Calculations on the (010) surface of ScAlN2 (Pna21) (10.3 Å film) with DFT (LDA) yield a VBM depth below vacuum of 4.71 eV.
With DFT-HSE06, we obtain for a neutral Al vacancy (next to 1 Al and 3 Se) in a sheet of Al2SeS (36-atom cell) (remark: doubtful) a VBM depth below vacuum of 5.87 eV.
Calculations on the (100) surface of LaAlO3 (I4/mcm) (5.4 Å film) with DFT-PBE yield a VBM depth below vacuum of 5.65 eV.
With HSE06@PBE, we obtain for PbHgS2(11-20) (R3m) (t_film = 8.2 Å) a VBM depth below vacuum of 5.74 eV.
Calculations on the (11-20) surface of GaAlAs2 (P3m1) (6.1 Å film) with DFT-PBEsol yield a VBM depth below vacuum of 5.36 eV.
Calculations on the (100) surface of Al5PAs4 (I-4) (17.8 Å film) with DFT (LDA) yield a VBM depth below vacuum of 4.87 eV.
Calculations on ordered Sn0.5Ge0.5O2(001) (P-42_1m) (t_film = 18.3 Å) with DFT-PBE yield a VBM depth below vacuum of 5.80 eV.
Calculations on the (110) surface of dilithium metasilicate (Li2SiO3) (Cmc2_1) (t_film = 4.7 Å) with HSE06@PBE yield a VBM depth below vacuum of 6.91 eV.
With PBE+D3(BJ), we obtain for a sheet of BiSbSe3 (R3m) (2 layers thick) (remark: doubtful) a VBM depth below vacuum of 5.34 eV.
Calculations on the (010) surface of tantalum(V) oxide (Ta2O5) (Cmmm) (t_film = 13.1 Å) with DFT-PBEsol yield a VBM depth below vacuum of 5.69 eV.
With HSE06@PBE, we obtain for a sheet of 2H-tungsten(IV) telluride (P6_3/mmc) (2 layers thick) a VBM depth below vacuum of 4.65 eV.
Calculations on PtCoOSe(11-20) (R3m) (t_film = 6.3 Å) with revPBE yield a VBM depth below vacuum of 4.78 eV.
Calculations on the (11-20) surface of Sc2O3 (R-3) (8.1 Å film) with DFT-PBE yield a VBM depth below vacuum of 6.20 eV.
With DFT-PBEsol, we obtain for the (110) surface of rubidium hexafluoronickelate(IV) (Rb2NiF6) (Fm-3m) (t_film = 8.9 Å) a VBM depth below vacuum of 7.71 eV.
Calculations on a sheet of As (Cmce) (2 layers) with PBE+D3(BJ) yield a VBM depth below vacuum of 4.16 eV.
With DFT-PBE, we obtain for chalcopyrite CGSe(110) (I-42d) (t_film = 6.0 Å) a VBM depth below vacuum of 5.32 eV.
Calculations on a sheet of ordered InTe0.5Se0.5 (Cm) (2 layers thick) with rev-vdW-DF2 yield a VBM depth below vacuum of 5.47 eV.
Calculations on Hg2ZnTe3(010) (Imm2) (t_film = 13.8 Å) with DFT-PBE yield a VBM depth below vacuum of 4.99 eV.
Calculations on InGaAlAs3(010) (Imm2) (t_film = 8.3 Å) with DFT-PBEsol yield a VBM depth below vacuum of 5.04 eV.
Calculations on hexagonal diamond elemental silicon(0001) (P6_3/mmc) (slab thickness 9.5 Å, H-passivated) with DFT-PBEsol yield a VBM depth below vacuum of 4.49 eV.
With DFT-PBE, we obtain for a (110) film of common salt (NaCl) (film thickness ~8 Å) a VBM depth below vacuum of 6.36 eV.
With MS2, we obtain for a sheet of SnSb2Te4 (R-3m) (2 layers thick) a VBM depth below vacuum of 4.72 eV.
Calculations on a (100) film of LaZnSbO (around 8 Å in thickness, indices relative to the ordered structure's axes) with DFT-PBEsol yield a VBM depth below vacuum of 3.00 eV.
With DFT-PBEsol, we obtain for a sheet of Cd2PbBr6 a VBM depth below vacuum of 6.85 eV.
With DFT-PBE, we obtain for Cs4PBr(11-20) (R-3m) (t_film = 15.6 Å) a VBM depth below vacuum of 1.94 eV.
Calculations on Cd5S2Se2Te(100) (Imm2) (t_film = 8.6 Å) with DFT-PBEsol yield a VBM depth below vacuum of 5.73 eV.
With DFT-r2SCAN, we obtain for the (0001) surface of corundum-type Ti2O3 (R-3c) (7.0 Å film) a VBM depth below vacuum of 3.36 eV.
With DFT-PBEsol, we obtain for In2AlP3(010) (Imm2) (t_film = 18.2 Å) a VBM depth below vacuum of 5.29 eV.
Calculations on ordered Sn0.25Si0.75(11-20) (P3m1) (slab thickness 4.0 Å, H-passivated) with DFT-PBEsol yield a VBM depth below vacuum of 5.49 eV.
Calculations on rhombohedral lithium metaniobate(11-20) (R3c) (t_film = 7.7 Å) with DFT-PBEsol yield a VBM depth below vacuum of 7.21 eV.
With DFT-PBE, we obtain for a sheet of WS2 a VBM depth below vacuum of 5.72 eV.
Calculations on monoclinic hafnium dioxide(001) (t_film = 5.2 Å) with DFT-PBE yield a VBM depth below vacuum of 7.15 eV.